Relaxed structures from a DFT study of the reaction Al(CH3)2* → AlCH3* + CH3* (decomposition of an adsorbed fragment; the group's CH3 moves to a surface Ga atom that is bonded to its site, and its Al atom bonds to a surface P atom that is two bonds from its site) at two bonded surface atoms (Ga-CH3 and P-Al(CH3)2) on otherwise clean GaP(110)

They can include metastable forms, forms that only their symmetry keeps from distorting, and reference structures, such as a clean host or a free molecule. Many lattices were held, and may come from another functional. Learned potentials proposed many of the starting structures, and made any amorphous part.

A slab (1 Al, 3 C, 30 Ga, 21 H and 30 P atoms), relaxed in r2SCAN+rVV10 with the first 24 atoms held:
85
Lattice="11.5332 0 0 0 10.8736 0 0 0 25" pbc="T T F"
H 1.922 3.625 6
H 5.767 3.625 6
H 9.611 3.625 6
H 1.922 9.062 6
H 5.767 9.062 6
H 9.611 9.062 6
H 0 0.534 6.114
H 3.844 0.534 6.114
H 7.689 0.534 6.114
H 0 5.97 6.114
H 3.844 5.97 6.114
H 7.689 5.97 6.114
P 0 1.359 7.282
P 3.844 1.359 7.282
P 7.689 1.359 7.282
Ga 1.922 2.718 7.282
Ga 5.767 2.718 7.282
Ga 9.611 2.718 7.282
P 0 6.796 7.282
P 3.844 6.796 7.282
P 7.689 6.796 7.282
Ga 1.922 8.155 7.282
Ga 5.767 8.155 7.282
Ga 9.611 8.155 7.282
P 1.924 4.017 9.216
P 5.768 4.006 9.228
P 9.61 4.014 9.215
Ga 3.852 5.371 9.179
Ga 7.684 5.371 9.177
Ga 11.531 5.37 9.174
P 1.923 9.448 9.217
P 5.768 9.447 9.218
P 9.611 9.449 9.216
Ga 0 10.809 9.178
Ga 3.847 10.805 9.168
Ga 7.689 10.812 9.179
P 0 1.285 11.121
P 3.853 1.302 11.091
P 7.689 1.284 11.117
Ga 1.92 2.652 11.113
Ga 9.607 2.651 11.116
P 3.847 6.703 11.134
P 7.691 6.706 11.125
P 11.53 6.704 11.12
Ga 1.921 8.065 11.103
Ga 5.771 8.072 11.11
Ga 9.61 8.078 11.111
Ga 5.783 2.669 11.159
P 1.936 4.029 13.049
P 9.603 4.02 13.047
P 1.918 9.461 13.014
P 5.788 9.468 13.025
P 9.598 9.471 13.022
Ga 3.857 10.798 12.995
Ga 7.689 0 13.118
P 5.773 3.967 13.109
Ga 3.895 5.375 13.128
Ga 7.66 5.37 13.108
Ga 11.526 5.374 13.102
Ga 11.524 10.816 13.087
Ga 1.907 7.723 14.546
Ga 9.613 7.728 14.537
Ga 1.811 2.282 14.557
Ga 9.572 2.269 14.571
Ga 5.786 7.739 14.571
P 3.867 1.268 14.959
Ga 5.9 2.646 15.094
P 11.527 6.578 15.145
P 7.696 1.123 15.164
P 11.488 1.116 15.166
P 3.843 6.621 15.162
P 7.701 6.593 15.152
H 1.244 9.535 16.335
H 6.299 9.712 16.397
Al 3.754 10.301 16.41
C 5.703 3.641 16.783
H 4.766 4.202 16.806
H 6.53 4.344 16.906
C 2.054 9.612 17.069
C 5.459 9.656 17.1
H 5.388 8.641 17.506
H 5.72 2.929 17.613
H 2.178 8.645 17.569
H 1.66 10.319 17.813
H 5.766 10.311 17.929

A slab (1 Al, 3 C, 30 Ga, 21 H and 30 P atoms), relaxed in r2SCAN+rVV10 with the first 24 atoms held:
85
Lattice="11.5332 0 0 0 10.8736 0 0 0 25" pbc="T T F"
H 1.922 3.625 6
H 5.767 3.625 6
H 9.611 3.625 6
H 1.922 9.062 6
H 5.767 9.062 6
H 9.611 9.062 6
H 0 0.534 6.114
H 3.844 0.534 6.114
H 7.689 0.534 6.114
H 0 5.97 6.114
H 3.844 5.97 6.114
H 7.689 5.97 6.114
P 0 1.359 7.282
P 3.844 1.359 7.282
P 7.689 1.359 7.282
Ga 1.922 2.718 7.282
Ga 5.767 2.718 7.282
Ga 9.611 2.718 7.282
P 0 6.796 7.282
P 3.844 6.796 7.282
P 7.689 6.796 7.282
Ga 1.922 8.155 7.282
Ga 5.767 8.155 7.282
Ga 9.611 8.155 7.282
P 1.926 4.03 9.191
P 5.771 3.994 9.24
P 9.607 4.009 9.223
Ga 3.866 5.372 9.174
Ga 7.682 5.373 9.185
Ga 11.523 5.371 9.172
P 1.924 9.445 9.219
P 5.775 9.453 9.217
P 9.604 9.452 9.217
Ga -0.001 10.803 9.174
Ga 3.847 10.806 9.177
Ga 7.688 10.817 9.179
P 0.004 1.285 11.113
P 3.846 1.279 11.119
P 7.687 1.271 11.13
Ga 1.93 2.649 11.059
Ga 9.601 2.638 11.122
P 3.872 6.727 11.109
P 7.688 6.697 11.147
P 11.512 6.723 11.104
Ga 1.924 8.059 11.104
Ga 5.783 8.098 11.122
Ga 9.598 8.089 11.117
Ga 5.774 2.648 11.174
P 1.94 4.164 12.884
P 1.925 9.418 13.03
P 9.605 9.475 13.047
P 5.766 3.926 13.136
P 9.606 3.982 13.07
Ga 7.651 5.337 13.132
Ga 3.944 5.402 13.085
Ga 11.487 5.405 13.082
P 5.769 9.482 13.058
Ga 0.026 10.785 13.054
Ga 3.819 10.804 13.077
Ga 7.685 10.867 13.14
Ga 1.94 2.474 14.355
Ga 1.918 7.702 14.601
Ga 5.77 7.72 14.567
Ga 9.612 7.711 14.551
Ga 9.53 2.267 14.654
P 3.757 1.249 15.038
P 0.107 1.256 15.041
P 11.517 6.54 15.144
P 3.856 6.562 15.144
P 7.663 1.091 15.213
Ga 5.821 2.62 15.162
P 7.693 6.585 15.159
H 1.057 9.1 16.294
Al 2.001 0.559 16.634
H 2.828 8.993 16.626
C 5.699 3.626 16.847
H 4.783 4.218 16.887
C 1.889 9.49 16.899
H 6.555 4.296 16.954
H 5.702 2.908 17.673
H 2.007 2.898 17.752
H 1.664 9.191 17.929
C 1.958 1.858 18.091
H 1.047 1.753 18.69
H 2.811 1.702 18.762

A slab (1 Al, 3 C, 30 Ga, 21 H and 30 P atoms), relaxed in r2SCAN+rVV10 with the first 24 atoms held:
85
Lattice="11.5332 0 0 0 10.8736 0 0 0 25" pbc="T T F"
H 1.922 3.625 6
H 5.767 3.625 6
H 9.611 3.625 6
H 1.922 9.062 6
H 5.767 9.062 6
H 9.611 9.062 6
H 0 0.534 6.114
H 3.844 0.534 6.114
H 7.689 0.534 6.114
H 0 5.97 6.114
H 3.844 5.97 6.114
H 7.689 5.97 6.114
P 0 1.359 7.282
P 3.844 1.359 7.282
P 7.689 1.359 7.282
Ga 1.922 2.718 7.282
Ga 5.767 2.718 7.282
Ga 9.611 2.718 7.282
P 0 6.796 7.282
P 3.844 6.796 7.282
P 7.689 6.796 7.282
Ga 1.922 8.155 7.282
Ga 5.767 8.155 7.282
Ga 9.611 8.155 7.282
P 1.925 4.021 9.209
P 5.769 4.005 9.235
P 9.608 4.016 9.223
Ga 0 5.369 9.172
Ga 3.852 5.37 9.174
Ga 7.683 5.373 9.18
P 1.923 9.44 9.239
P 5.776 9.447 9.215
P 9.603 9.446 9.215
Ga 3.85 10.803 9.166
Ga 7.689 10.816 9.178
Ga 11.53 10.799 9.158
P 0.005 1.314 11.053
P 3.845 1.311 11.065
P 7.685 1.284 11.12
Ga 1.929 2.676 11.121
Ga 9.598 2.65 11.127
P 3.875 6.706 11.128
P 11.506 6.701 11.127
Ga 1.924 8.019 11.112
Ga 5.785 8.08 11.111
Ga 9.594 8.073 11.109
Ga 5.776 2.665 11.171
P 7.688 6.673 11.154
Ga 3.857 0.011 13.008
P 1.941 4.067 12.996
P 5.759 9.492 13.012
P 9.609 9.487 13.005
Ga 11.529 10.846 12.965
P 9.616 3.95 13.113
Ga 7.651 5.307 13.15
Ga 3.898 5.359 13.1
Ga 11.53 5.359 13.101
P 1.929 9.481 13.076
Ga 7.68 10.853 13.105
P 5.753 3.901 13.162
Ga 5.776 7.748 14.521
Ga 9.603 7.739 14.511
Ga 1.912 7.661 14.573
Ga 9.498 2.185 14.667
P 0.118 1.258 14.938
P 3.739 1.23 14.985
Ga 1.943 2.826 14.952
P 3.872 6.6 15.133
P 7.691 6.615 15.14
P 11.496 6.575 15.135
P 7.645 1.003 15.217
Ga 5.843 2.552 15.184
Al 1.935 10.717 15.573
C 1.845 3.709 16.714
C 5.729 3.615 16.831
H 4.868 4.284 16.814
H 2.508 4.574 16.759
H 0.823 4.044 16.908
H 6.635 4.216 16.935
C 1.866 9.436 17.043
H 1.005 8.764 17.065
H 2.781 8.855 17.186
H 2.142 2.998 17.491
H 5.646 2.938 17.685
H 1.767 10.092 17.922

A slab (1 Al, 3 C, 30 Ga, 21 H and 30 P atoms), relaxed in r2SCAN+rVV10 with the first 24 atoms held:
85
Lattice="11.5332 0 0 0 10.8736 0 0 0 25" pbc="T T F"
H 1.922 3.625 6
H 5.767 3.625 6
H 9.611 3.625 6
H 1.922 9.062 6
H 5.767 9.062 6
H 9.611 9.062 6
H 0 0.534 6.114
H 3.844 0.534 6.114
H 7.689 0.534 6.114
H 0 5.97 6.114
H 3.844 5.97 6.114
H 7.689 5.97 6.114
P 0 1.359 7.282
P 3.844 1.359 7.282
P 7.689 1.359 7.282
Ga 1.922 2.718 7.282
Ga 5.767 2.718 7.282
Ga 9.611 2.718 7.282
P 0 6.796 7.282
P 3.844 6.796 7.282
P 7.689 6.796 7.282
Ga 1.922 8.155 7.282
Ga 5.767 8.155 7.282
Ga 9.611 8.155 7.282
P 1.923 4.02 9.208
P 5.768 4.005 9.234
P 9.606 4.015 9.224
Ga 3.849 5.368 9.173
Ga 7.682 5.372 9.178
Ga 11.532 5.368 9.172
P 1.923 9.439 9.238
P 5.776 9.447 9.215
P 9.602 9.444 9.215
Ga 3.85 10.801 9.163
Ga 7.689 10.815 9.179
Ga 11.528 10.797 9.155
P 0.006 1.313 11.051
P 3.846 1.309 11.062
P 7.685 1.285 11.119
Ga 9.599 2.649 11.13
Ga 1.93 2.673 11.119
P 3.873 6.704 11.127
P 11.506 6.7 11.127
Ga 1.923 8.02 11.113
Ga 5.785 8.075 11.108
Ga 9.59 8.069 11.106
Ga 5.776 2.664 11.169
P 7.687 6.669 11.154
Ga 3.86 0.007 13.005
P 1.94 4.065 12.995
P 5.76 9.488 13.009
P 9.607 9.486 13.002
Ga 11.527 10.845 12.962
P 9.617 3.948 13.118
Ga 7.652 5.303 13.15
Ga 3.898 5.355 13.098
Ga 11.53 5.359 13.102
P 1.928 9.482 13.073
Ga 7.679 10.852 13.102
P 5.753 3.899 13.162
Ga 5.777 7.744 14.52
Ga 9.601 7.74 14.51
Ga 1.912 7.663 14.572
Ga 9.499 2.183 14.673
P 0.12 1.257 14.937
P 3.742 1.224 14.984
Ga 1.948 2.823 14.952
P 3.871 6.599 15.129
P 7.691 6.611 15.141
P 11.496 6.58 15.137
P 7.644 0.999 15.218
Ga 5.844 2.55 15.184
Al 1.934 10.72 15.584
C 1.842 3.711 16.709
C 5.729 3.605 16.837
H 4.914 4.328 16.794
H 2.557 4.533 16.78
H 0.837 4.11 16.867
H 6.668 4.146 16.988
H 0.949 8.842 17.12
C 1.86 9.442 17.057
H 2.729 8.786 17.156
H 2.065 2.983 17.494
H 5.568 2.926 17.679
H 1.865 10.102 17.939
